DFT results

HISS run on a Ge dangling bond (backed by three Ge) with added OH near the interface of GeO2 on Ge(001), 0.8 Å into the Ge from interface 1 (remark: one site in one model; the site was built around H, so may be tight; a lower structure may be missing; not checked against measurements) finished: E_bind (>0 = bound) relative to free OH•, charge 0 before and after = 3.54 eV, binding energy (positive if bound) relative to a free OH radical, Fermi level at the VBM of Ge = 3.54 eV, ΔE_b (positive if bound) vs. free •OH, E_F = (E_VBM + E_CBM)/2 of Ge = 3.39 eV, E_bind (gas-phase OH radical reference, >0 = bound), E_F = E_CBM of Ge = 2.93 eV
r²SCAN run on Ga dangling bond (backed by three As) with added OH near the interface of HfO2 on GaAs(110), d = 0.9 Å from interface 2 into GaAs, lower GaAs(110)/HfO2 interface (remark: one site in one model; the site was built around H, so may be tight; a lower structure may be missing; the passivant also bonds to other atoms; not checked against measurements) finished: E_bind (>0 = bound) relative to free OH•, charge 0 before and after = 4.55 eV, binding energy (positive if bound) relative to a free OH radical, Fermi level at the VBM of GaAs = 3.74 eV, E_b (>0 bound, free OH radical reference) at midgap E_F of GaAs = 4.16 eV, OH removal energy to a free OH radical with E_F at the GaAs conduction-band minimum = 4.55 eV
HSE run on Si dangling bond (backed by three C) with added OH near the interface of SiO2 on the polar faces of 4H-SiC (model 2), d = 0.8 Å into 4H-SiC, interface 1: SiO2/Si-face 4H-SiC(0001) (remark: one site in one model; the site was built around H, so may be tight; a lower structure may be missing; its depth differs with its charge; not checked against measurements) finished: E_bind (>0 = bound) relative to free OH•, charge 0 before and after = 4.74 eV, binding energy (positive if bound) relative to a free OH radical (Fermi level at the VBM of 4H-SiC) = 2.97 eV, binding energy (positive if bound) relative to a free OH radical (Fermi level at mid-gap of 4H-SiC) = 4.53 eV, binding energy (positive if bound) relative to a free OH radical (Fermi level at the CBM of 4H-SiC) = 4.53 eV
HSE run on near-interface Ga dangling bond (3 × N back bonds) with OH added, SiO2 on polar Al0.25Ga0.75N faces, site in Al0.25Ga0.75N, distance to interface 1 = 0.6 Å, Al0.25Ga0.75N(0001) metal face next to SiO2 (remark: one site in one model; the site was built around H, so may be tight; a lower structure may be missing; not checked against measurements) finished: E_bind (>0 = bound) relative to free OH•, charge +1 before and after = 1.32 eV